Simulation summary

Q: What does DFT (PBEsol) give for a chalcopyrite CuInSe$_2$(110) slab in No. 122 (6.1 Å thick)?
A: The electron affinity is 4.54 eV.
When CuInSe2 (chalcopyrite, I-42d) is measured, the electron affinity is 4.58 eV (300 K).

Task: estimate the DFT (PBE) result for TiNbO$_4$ in No. 119.
Answer: volume 12.5 Å³/atom

Q: What does PBE+D3(BJ) give for a neutral tungsten-site vacancy (next to 3 S and 3 Se) in W$_2$SSe$_3$ in No. 156 (24-atom supercell, elemental reference states)?
A: The formation energy is 5.33 eV.

Task: estimate the DFT (r2SCAN) result for the (010) surface of AlH3 in Pnnm (3.7 Å film).
Answer: electron affinity 2.69 eV

Q: What does HSEsol give for a bismuth-for-tin substitution (next to 3 S and 3 Se) in SnSSe in No. 8 (12.5% Bi doping) (remark: doubtful)?
A: The net spin moment of the cell is 0.500 μB and the largest spin moment on one atom is 0.073 μB.

Task: estimate the optB88-vdW result for a (10-10) film of PtTe2 (about 14 Å thick, with Se for the outermost Te).
Answer: work function 5.44 eV

Q: What does DFT (PBE) give for a (001) slab of TiAl$_2$ (roughly 12 Å in thickness, outermost Al sites occupied by Si)?
A: The density of states at the Fermi level is 0.557 states/eV per atom.

Q: What does DFT (PBE) give for a GaAl$_4$As$_5$(11$\bar{2}$0) slab in No. 160 (8.1 Å thick)?
A: The surface energy is 0.66 J/m2.

Q: What does DFT (PBE) give for a nanosheet of Ge$_4$H (bromine replacing the outermost hydrogen)?
A: The mean distance to the nearest neighbour is 2.427 Å, the height between the outermost atoms is 15.45 Å and the distance from a replaced site to the nearest atom of the rest of the film is 2.334 Å.

Q: What does DFT (PBEsol) give for the (010) surface of Ru3Al in Immm (4.3 Å film)?
A: The mean distance to the nearest neighbour is 2.539 Å, the distance between the film's outermost nuclei is 3.022 Å and the shortest distance between two atoms is 2.481 Å.

Q: What does DFT (PBEsol) give for a ReSTe(001) slab in No. 216 (5.0 Å thick)?
A: The surface energy is 0.67 J/m2.

Task: estimate the DFT (PBE) result for the (110) face of diamond (C) (slab thickness 7.5 Å, H-passivated).
Answer: ionization potential 3.20 eV